First-principles data

CoNi2Cu2 (I4mm) was studied in r2SCAN, where its volume per atom equals 10.9 Å3/atom.
Within HSE06, Lu5ScAl2N (I4mm) is found to have a volume per atom of 22.2 Å3/atom.
Rh$_2$B (Pnma) was studied in MACE-MPA-0 (machine-learned potential) (remark: doubtful: it relaxed to a cell whose proportions differ from the given one's by over 8%), where its volume per atom equals 11.5 Å3/atom.
Within r2SCAN, Zr$_6$SiSb$_2$ (P-62m) is found to have a volume per atom of 21.7 Å3/atom.